According to r2SCAN ΔSCF on r2SCAN+rVV10 geometries, a Ti atom (in C4H12N2Ti; bonded to 2 N, and to 2 Mo of the surface) of the adsorbed product of the step Ti(NMe2)3* → Ti(NMe2)2* + NMe2* (earlier: Ti(NMe2)4 dissociates at its bond to NMe2) on clean Mo(110) (adsorbed at a surface density of 0.89 × 10¹⁴ per cm²) (remark: not checked against measurements; the product may have lower forms; less sure for a transition metal in a compound) has a core-level Ti 2p3/2 binding-energy shift (relative to Ti bonded to 4 N in gaseous Ti(NMe2)4, after adding the adsorbate-free surface's work function) of -2.18 eV, an initial-state part of the Ti 2p3/2 shift (relative to Ti bonded to 4 N in gaseous Ti(NMe2)4, after adding the adsorbate-free surface's work function) of 1.24 eV and a final-state (screening) part of the Ti 2p3/2 shift (relative to Ti bonded to 4 N in gaseous Ti(NMe2)4, after adding the adsorbate-free surface's work function) of -3.42 eV. According to rev-vdW-DF2, the band of the O-H stretch of hydrogen-bonded OH bonded to Si (one mode per cell) at the reacting site before the step O-MoOCl3* + H2O → O-MoOCl2(OH)* + HCl (earlier: MoOCl4 binds at O-H and loses Cl as HCl) on OH-terminated α-cristobalite SiO$_2$(101) with 4.9 single Si-OH groups per nm² (lateral cell size 1.6 nm²) (remark: not checked against measurements) has an integrated IR absorption intensity per cell, polarised along the surface normal of 130 km/mol.